DFT results

compound	space group	case	functional	calculated direct band gap [eV]
Au2BrI	P4_2cm, tetragonal	-	TASK	2.483
Ca2SnS3	P-3m1, trigonal	-	LDA	1.527
SnGe3Te4	P3m1, trigonal	-	BEEF-vdW	1.016
FrCs4HBr4	I4/m	-1.5% uniaxial strain along [100]	mTASK	6.691